PET-OMAD-S+D3(BJ) (machine-learned potential) run on rhombohedral ordered In0.5Ga0.5Se in R3m, rhombohedral, +1.5% [1-100] uniaxial strain finished: E(ε) − E(0) = 1.115 meV/atom, uniaxial stress (+ tensile, − compressive) = 0.955 GPa
PET-OMat-S+D3(BJ) (machine-learned potential) run on monoclinic ordered W0.25Mo0.75S1.5Se0.5 in Cm, monoclinic finished: average volume per atom = 18.1 Å^3/atom
optB88-vdW run on Bi2 In1 Sb1 Te6, 2D slab, biaxially strained in plane by +0.5% (remark: doubtful) finished: E_vac − E_CBM = 4.69 eV
PBE run on HfSe2 in P42/nmc finished: average volume per atom = 23.9 Å^3/atom
HSE06 run on cubic BaTiO3 in Pm-3m finished: calculated Eg^dir = 3.138 eV; vs lab value: band gap 3.41 eV (thermal gap from high-temperature equilibrium conductivity (above 600 C), conductivity minimum vs PO2)
PET-MAD-S 1.6 (machine-learned potential) run on LiNbSe3 in R-3c, at 4 GPa finished: average volume per atom = 21.3 Å^3/atom
PBEsol run on hexagonal Rb3Sb, biaxially strained by +1.2% in the (0001) plane finished: E(ε) − E(0) = 1.134 meV/atom, half-trace of the in-plane stress tensor (compression negative) = 0.330 GPa
PET-OMat-S+D3(BJ) (machine-learned potential) run on Al2NP in R3m finished: E_form = -0.72 eV atom⁻¹
PBEsol run on trigonal Rh3 Ru7 in P3m1, trigonal, biaxially strained by +1% in the (10-10) plane finished: average volume per atom = 13.6 Å^3/atom
WC run on cubic In in Pm-3m, cubic finished: calculated band-gap energy = 0.00 eV; vs lab value: In (I4/mmm): band gap 0 eV (a metal, no gap)
PBEsol run on orthorhombic ZnCl2, -0.8% [010] uniaxial strain finished: longest Zn–X distance (X = first-shell neighbor) = 2.272 angstrom, average transverse strain = 0.163 %
rSCAN run on orthorhombic Bi1 K1 O6 Ru2 in Imm2, orthorhombic, -4.5% strain along the [001] axis, no transverse cell relaxation finished: total magnetic moment per atom = 0.40 Bohr magnetons per atom
PBEsol run on Cd2PI in R3m, +1.5% biaxial strain in the (0001) plane (remark: doubtful: the gap is so narrow that the bands may be crossed or inverted) finished: calculated Eg^dir = 0.056 eV
GFN1-xTB (tight binding) run on monoclinic Ge1 N4 Si2 in Pm, monoclinic, 1.5 GPa finished: average volume per atom = 11.7 Å^3/atom
SevenNet-l3i5+D3(BJ) (machine-learned potential) run on trigonal ordered W0.5Mo0.5S1.5Se0.5 in P3m1, trigonal, -1.5% (0001) biaxial strain, out-of-plane dimension fixed finished: E(ε) − E(0) = 6.749 meV/atom, half-trace of the in-plane stress tensor (compression negative) = -4.156 GPa
LDA run on L10 NiFe in P4/mmm finished: lowest optical phonon frequency at Γ (imaginary shown as negative) = 215.6 1/cm
PBEsol run on tetragonal Cr2 Si2 Th1 in I4/mmm, tetragonal, biaxially strained by +2% in the (001) plane finished: average volume per atom = 17.1 Å^3/atom
PBEsol run on double perovskite Cs2InSbBr6 (remark: doubtful) finished: shear modulus (VRH average) = 7.15 GPa, polycrystalline Young's modulus (Hill) = 19.03 GPa, elastic stiffness c11 = 42.50 GPa, elastic stiffness c12 = 6.98 GPa, elastic stiffness c44 = 3.47 GPa, VRH Poisson's ratio = 0.332
MACE-MPA-0 (machine-learned potential) run on hexagonal Co1 Mn1 in P-6m2, hexagonal finished: E_form = 0.01 eV atom⁻¹
PBEsol run on bcc Fe in Im-3m, cubic finished: density of states N(E) averaged over approximately EF ± 0.2 eV = 0.967 states/eV per atom, average electron speed at the Fermi level = 3.990 10⁵ m/s, spin polarisation of the electronic states near the Fermi level = 47.16 %, maximum site-projected spin moment = 2.201 μ_B, shear modulus (VRH average) = 101.9 GPa, polycrystalline Young's modulus (Hill) = 265.8 GPa; vs lab value: ordered moment 2.2 μB (for Fe, polarized neutron diffraction), shear modulus 81.6 GPa (293 K), Young's modulus 197 GPa (298 K)
PET-OMat-S (machine-learned potential) run on MoSiC2 in P-4m2 finished: shear modulus (VRH average) = 54.35 GPa, polycrystalline Young's modulus (Hill) = 150.0 GPa, elastic stiffness c11 = 280.7 GPa, elastic stiffness c12 = 141.4 GPa, elastic stiffness c13 = 174.8 GPa, elastic stiffness c33 = 358.1 GPa
WC run on cubic Bi1 Sb1 in Fm-3m, cubic (remark: doubtful: it includes the strain energy of another functional's geometry) finished: E_form = 0.03 eV atom⁻¹
PBEsol run on rhombohedral Cd1 Mn1 Te2 in R3m, rhombohedral (remark: not the ground state) finished: E_form = -0.07 eV atom⁻¹
MACE-MPA-0+D3(BJ) (machine-learned potential) run on monoclinic Hf2 S8 Sn1 Ti1 in Cm, monoclinic, biaxially strained by -3% in the (100) plane finished: average volume per atom = 20.3 Å^3/atom